DFT results

With DFT (r2SCAN), we obtain for MoMnFe$_2$ [No. 216] an average net Bader charge per Mo atom of 0.19 e, an average net Bader charge per Mn atom of 0.04 e and an average net Bader charge per Fe atom of -0.12 e.

Calculations on HgIn$_2$Ga$_2$Cl$_6$ [No. 2] with r2SCAN+rVV10 yield an average net Bader charge per Hg atom of 0.02 e, an average net Bader charge per In atom of 0.81 e, an average net Bader charge per Ga atom of 1.14 e and an average net Bader charge per Cl atom of -0.66 e.

With DFT (r2SCAN), we obtain for La$_2$Ir$_4$InGa$_3$ [No. 115] an average net Bader charge per La atom of 1.67 e, an average net Bader charge per Ir atom of -1.28 e, an average net Bader charge per In atom of 0.53 e and an average net Bader charge per Ga atom of 0.41 e.

Calculations on lithium tetraborate (Li$_2$B$_4$O$_7$) [No. 110] with DFT (r2SCAN) yield an average net Bader charge per Li atom of 0.92 e, an average net Bader charge per B atom of 2.43 e and an average net Bader charge per O atom of -1.65 e.

Calculations on LaPt$_3$Ga$_6$ [No. 11] with DFT (r2SCAN) yield an average net Bader charge per La atom of 1.54 e, an average net Bader charge per Pt atom of -1.34 e and an average net Bader charge per Ga atom of 0.41 e.

Calculations on Mg$_{11}$Ni$_4$Ga$_9$ [No. 65] with DFT (r2SCAN) yield an average net Bader charge per Mg atom of 1.52 e, an average net Bader charge per Ni atom of -1.61 e and an average net Bader charge per Ga atom of -1.15 e.

Calculations on Fe$_2$MnGe [No. 216] with DFT (r2SCAN) yield an average net Bader charge per Fe atom of 0.06 e, an average net Bader charge per Mn atom of 0.43 e and an average net Bader charge per Ge atom of -0.54 e.

Calculations on ThNi$_2$ [No. 191] with DFT (r2SCAN) yield an average net Bader charge per Th atom of 1.63 e and an average net Bader charge per Ni atom of -0.82 e.

Calculations on La2NiPdN [P4/mmm] with DFT (r2SCAN) yield an average net Bader charge per La atom of 1.50 e, an average net Bader charge per Ni atom of -0.04 e, an average net Bader charge per Pd atom of -1.39 e and an average net Bader charge per N atom of -1.57 e.

With DFT (r2SCAN), we obtain for Y$_3$PdCu$_2$Al$_3$ [No. 189] an average net Bader charge per Y atom of 1.59 e, an average net Bader charge per Pd atom of -2.99 e, an average net Bader charge per Cu atom of -1.63 e and an average net Bader charge per Al atom of 0.49 e.

Calculations on Ca$_3$Zn$_4$Ga$_2$ [No. 12] with DFT (r2SCAN) yield an average net Bader charge per Ca atom of 1.36 e, an average net Bader charge per Zn atom of -0.58 e and an average net Bader charge per Ga atom of -0.88 e.

Calculations on YPd$_2$GaSi [No. 129] with DFT (r2SCAN) yield an average net Bader charge per Y atom of 1.80 e, an average net Bader charge per Pd atom of -1.11 e, an average net Bader charge per Ga atom of 0.14 e and an average net Bader charge per Si atom of 0.28 e.